LAK gives tetragonal CuRh2Zn (I-4m2, tetragonal) a magnetic moment of 0.31 μB per atom. MGGAC gives tetragonal gadolinium vanadate (P4/nbm, tetragonal) (-1% [110] uniaxial strain) a magnetic moment of 1.17 μB per atom. GGA-PBEsol predicts that hexagonal manganese germanium nitride (P63/mmc, hexagonal) (at the lattice parameters of CoGeN2) has a magnetic moment of 0.59 μB per atom. r²SCAN gives cubic FeSc3N (Pm-3m, cubic) (remark: doubtful) a magnetic moment of 0.16 μB per atom. PBEsol+SOC gives LaBiRuAlO6 (R3) a magnetic moment of 0.10 μB per atom. r²SCAN predicts that cubic Mn4Pd4BiSb3 (P-43m, cubic) has a magnetic moment of 1.40 μB per atom. GGA-PBEsol gives tetragonal PdNi2Al (P4/mmm, tetragonal) (pressurized to 2.5 GPa) a magnetic moment of 0.16 μB per atom. r²SCAN predicts that GeCu2O4 (Fddd) (+2% biaxial strain in the (110) plane) has a magnetic moment of 0.00 μB per atom. HSE gives trigonal CoPdNi4 (P3m1, trigonal) a magnetic moment of 0.99 μB per atom. mBEEF gives rhombohedral Ce2TeH4 (R-3m, rhombohedral) a magnetic moment of 0.29 μB per atom. PBEsol+SOC gives CeTaSbO (P4/nmm) a magnetic moment of 0.14 μB per atom. Experiment gives FePt3 (disordered fcc, Fm-3m) a saturation moment per atom of 1 μB (disordered by cold working, low temperature). PBEsol+SOC predicts that tetragonal FePt3 (I4/mmm, tetragonal) has a magnetic moment of 0.94 μB per atom. r²SCAN predicts that orthorhombic Sc2Fe2Al (Immm, orthorhombic) has a magnetic moment of 0.59 μB per atom. B3LYP predicts that Ba2OsBiO6 (R-3) (-0.75% uniaxial strain along [1-100]) (remark: not the ground state) has a magnetic moment of 0.30 μB per atom. r²SCAN predicts that wolframite-type nickel molybdate (P2/c, monoclinic) (+2.4% [100] uniaxial strain) (remark: not the ground state) has a magnetic moment of 0.33 μB per atom. SCAN predicts that Pt2Rh3Au4 (Fmm2) (remark: doubtful: the run may have ended in a false, metastable or unconverged electronic or spin state) has a magnetic moment of 0.00 μB per atom. GGA-PBEsol predicts that BaCu3O4 (Cmmm) (+3% biaxial strain in the (010) plane) has a magnetic moment of 0.05 μB per atom. r²SCAN predicts that MoRu (Pm-3m) has a magnetic moment of 0.63 μB per atom. vdW-DF2 gives rhombohedral V4SeS7 (R3m, rhombohedral) a magnetic moment of 0.34 μB per atom. GGA-PBEsol predicts that tetragonal MnCo3Ga4 (P4/mmm, tetragonal) (+3% [001] uniaxial strain, lateral dimensions fixed) has a magnetic moment of 0.31 μB per atom. optB88-vdW gives Ni2Co3Pd (P-6m2) a magnetic moment of 1.12 μB per atom. PBEsol+SOC predicts that monoclinic CuC2N2S2 (C2/m, monoclinic) has a magnetic moment of 0.14 μB per atom. r²SCAN predicts that rhombohedral TaV2MoSe6 (R3, rhombohedral) (pressurized to 5 GPa) (remark: doubtful) has a magnetic moment of 0.30 μB per atom. r²SCAN gives cubic PtNiSi (F-43m, cubic) (at the lattice parameters of PtPdSi) (remark: doubtful) a magnetic moment of 0.00 μB per atom. When Fe2B (I4/mcm) is measured, the saturation moment per atom is 1.27 μB (0 K, absolute saturation). r²SCAN gives tetragonal Fe2B (I4/mcm) a magnetic moment of 1.55 μB per atom. GGA-PBEsol gives Co5Ti (Amm2) a magnetic moment of 0.80 μB per atom. MS-B86bl predicts that Ni7Al (I4/mmm) (-0.75% biaxial strain in the (100) plane) has a magnetic moment of 0.43 μB per atom. TM predicts that cubic vanadium disulfide (Pa-3, cubic) (at the lattice parameters of MnS2) has a magnetic moment of 1.00 μB per atom. GGA-PBEsol predicts that tetragonal VCo3Al2 (P4/mmm, tetragonal) has a magnetic moment of 0.36 μB per atom. vdW-DF2 predicts that rhombohedral RbFeF6 (R-3m, rhombohedral) has a magnetic moment of 0.38 μB per atom. rev-vdW-DF2+SOC gives K2HfRuO6 (Fm-3m) a magnetic moment of 0.00 μB per atom. HSE predicts that tetragonal Co5Ni (P4/mmm, tetragonal) has a magnetic moment of 1.70 μB per atom.